| Formula | Space group | Functional | Theoretical band gap [eV] |
|---|---|---|---|
| AgTlSSe | I212121 | HSE06 | 0.21 |